Calculated properties

bixbyite indium oxide (Ia-3), pair made of C incorporated on the O sublattice and W incorporated on the In sublattice, charge +1, C1 symmetry, local vibrational mode: the 2nd highest of 2, mostly of atoms other than the defect's C
functional: r2SCAN
remark: may lie within the host's longitudinal optical band
squared amplitude of the normalised mass-weighted eigenvector on one O atom at a distance of 2.71 Å from the defect C: 0.34
modal KE fraction (nearby O, higher value of 2): 0.20
fractional contribution of a nearby oxygen atom to the kinetic energy of the mode (lesser of 2 such contributions): 0.12

α-Al2O3 (R-3c), C on Al's site, charge -1, C3 symmetry, local vibrational mode: the only one found about its light atoms
functional: r2SCAN
remark: further local modes may be missing
mode kinetic energy fraction on the defect C: 0.74
fraction of the mode's kinetic energy on an O atom 1.50 Å from the defect's C (largest fraction among 3 such atoms): 0.07
KE(O)/KE(mode) for O at 1.50 Å from defect C (2nd highest ratio of 3 such atoms): 0.07
proportion of the vibrational mode's kinetic energy carried by an O neighbour 1.50 Å away from the C of the defect (3rd greatest share of 3 such neighbours): 0.07
vibration angle of the defect's C atom with respect to the c-axis: 1 deg